r2SCAN+rVV10 gives the reaction Hf(NEtMe)4 → C12H31HfN4* + H* (by C-H scission, on the surface's metal atoms; Hf(NEtMe)4 = tetrakis(ethylmethylamido)hafnium) on Ru(0001)-(2×2)-O (0.25 ML, hcp sites) (1.01 nm² cell) (remark: crowded by its periodic images) a Bader charge of the reacting Ru atom at the transition state of 0.03 e, a Bader charge of the reacting C atom at the transition state of 0.65 e and a Bader charge of the reacting H atom at the transition state of -0.18 e.